Computed values

crystal  space group  case  method  remark  result
BaSrTa2O6  P4/mmm  -  PBEsol  -  mean density of states in a window of roughly ±0.4 eV centred on EF 0.233 states/eV per atom
BaCaNb₂O₆  P4mm, #99  sodium-on-calcium substitution, substituted fraction x = 1/4  PBE  -  mean density of states in a window of roughly ±0.4 eV centred on EF 0.252 states/eV per atom
C15 YIr2  Fd-3m  neutral Y vacancy, 24-atom cell  PBEsol  doubtful: the average over energy may be far from the value at the Fermi level itself, and can even change the other way  mean density of states in a window of roughly ±0.4 eV centred on EF 0.765 states/eV per atom
Ti3CN2  P-3m1  Mo substituting for Ti (next to 6 N), 16.7% Mo  AM05  -  mean density of states in a window of roughly ±0.4 eV centred on EF 0.378 states/eV per atom
D022 HfAl₃  -  -  r2SCAN  -  mean density of states in a window of roughly ±0.4 eV centred on EF 0.301 states/eV per atom
PtSSe  P3m1, #156  -  r2SCAN+rVV10  -  mean density of states in a window of roughly ±0.4 eV centred on EF 0.094 states/eV per atom
TiHfCN  R3m, #160  zirconium-on-hafnium substitution (next to 6 N), doped with 25% zirconium  r2SCAN  -  mean density of states in a window of roughly ±0.4 eV centred on EF 0.273 states/eV per atom
In3Te4  R-3m  -  r2SCAN  -  mean density of states in a window of roughly ±0.4 eV centred on EF 0.221 states/eV per atom
antiperovskite Ti₃AlC  -  neutral carbon vacancy, calculated in a cell of 40 atoms  LAK  -  mean density of states in a window of roughly ±0.4 eV centred on EF 0.666 states/eV per atom
ZrNbN2  P-6m2  -  PBE  -  mean density of states in a window of roughly ±0.4 eV centred on EF 0.376 states/eV per atom
TiTaCo₆  P4/mmm, #123  -  LDA  -  mean density of states in a window of roughly ±0.4 eV centred on EF 1.176 states/eV per atom
TaMoCuAl5  P4/mmm  Ge substituting for Al (next to 6 Al, 2 Cu, 2 Mo and 2 Ta), 1 in 20  PBEsol  -  mean density of states in a window of roughly ±0.4 eV centred on EF 0.310 states/eV per atom
MoTaS₄  P6̄m2, #187  neutral hydrogen at an interstitial site, calculated in a cell of 24 atoms  optB88-vdW  -  mean density of states in a window of roughly ±0.4 eV centred on EF 0.249 states/eV per atom
B2 RuAl  -  -  PBEsol  -  mean density of states in a window of roughly ±0.4 eV centred on EF 0.713 states/eV per atom
TaMoS₂Se₂  P3m1, #156  bismuth-on-selenium substitution (next to 3 Mo), substituted fraction x = 1/8  PBE  -  mean density of states in a window of roughly ±0.4 eV centred on EF 0.491 states/eV per atom
CoNi3Si8  Pm-3m  neutral Ni interstitial, 24-atom cell  PBEsol  -  mean density of states in a window of roughly ±0.4 eV centred on EF 0.231 states/eV per atom
L12 LaPd3  Pm-3m  -  SCAN  doubtful  mean density of states in a window of roughly ±0.4 eV centred on EF 0.222 states/eV per atom
Zr₂TiNiSi₄  Pm, #6  gallium-on-silicon substitution (10-fold site), doped with 12.5% gallium  PBEsol  -  mean density of states in a window of roughly ±0.4 eV centred on EF 0.536 states/eV per atom
Li₂FeNiO₄  I4̄m2, #119  -  r2SCAN  doubtful  mean density of states in a window of roughly ±0.4 eV centred on EF 0.287 states/eV per atom; spin polarisation near the Fermi level 46.23 %
Ti₂TaNbB₈  Pmmm, #47  -  revTPSS  -  mean density of states in a window of roughly ±0.4 eV centred on EF 0.245 states/eV per atom
HfTa2Nb2C5  Imm2  -  PBEsol  -  mean density of states in a window of roughly ±0.4 eV centred on EF 0.313 states/eV per atom
PdNi₂  P3̄m1, #164  -  PBE  -  mean density of states in a window of roughly ±0.4 eV centred on EF 1.450 states/eV per atom; spin polarisation near the Fermi level -66.44 %; highest spin magnetic moment among all atomic sites 0.782 μB
Ga₄AlAs₂Sb₃  R3m, #160  -  PBEsol  -  mean density of states in a window of roughly ±0.4 eV centred on EF 0.042 states/eV per atom
BaFeO₃  Pm3̄m, #221  -  PBEsol  -  mean density of states in a window of roughly ±0.4 eV centred on EF 0.263 states/eV per atom; spin polarisation near the Fermi level -22.00 %; highest spin magnetic moment among all atomic sites 2.886 μB